RuOs2P12 (P-1) by MGGAC -> median energy of the optical transitions 5.093 eV
SiC2N4 (Pn-3m) by SCAN+rVV10 -> median energy of the optical transitions 6.859 eV
CdGeAsP (I212121) by TASK -> median energy of the optical transitions 4.402 eV
Ag2CdSnTeS2Se (Cm) by M06-2X -> median energy of the optical transitions 8.143 eV
Sc2VAsO8 (I-4m2) by DSH -> median energy of the optical transitions 10.38 eV
SrCaMg4Al4N8 (P1) by HSE06 hybrid DFT -> median energy of the optical transitions 8.644 eV, energy of mixing from CaMg2Al2N4 and SrMg2Al2N4 in the Cm structure 2.758 meV/atom
SnSiS2Te2 (P21) by HSE06+D3(BJ) -> median energy of the optical transitions 5.572 eV
AlGaGe2S6 (P312) by HSE06+D3 -> median energy of the optical transitions 6.840 eV, energy of mixing from AlGeS3 and GaGeS3 in the P-31m structure 0.570 meV/atom
GeS2 (P42/nmc) by r²SCAN+D3(BJ) -> median energy of the optical transitions 6.305 eV
RhPS (P213) by HSE06 hybrid DFT -> median energy of the optical transitions 4.792 eV
RaAg2SiS4 (I222) by MS-B86bl -> median energy of the optical transitions 6.245 eV
IrRh3P8 (P1) by GW (G₀W₀@r²SCAN) -> median energy of the optical transitions 4.282 eV